{"formula": "PbLa₇GaAl₇O₂₄", "sg": "No. 1", "case": "(111) surface", "xc": "r2SCAN meta-GGA", "surface energy σ [J m-2]": 1.58}
{"formula": "Hf₂MnAl₃", "sg": "No. 166", "case": "(213̄1) surface", "xc": "r2SCAN meta-GGA", "surface energy σ [J m-2]": 2.05}
{"formula": "Fe₂Co₄ZnAl", "sg": "No. 123", "case": "(112) surface", "xc": "r2SCAN meta-GGA", "surface energy σ [J m-2]": 2.31}
{"formula": "GaTeCl", "sg": "No. 58", "case": "(010) surface", "xc": "r2SCAN+rVV10", "surface energy σ [J m-2]": 0.13}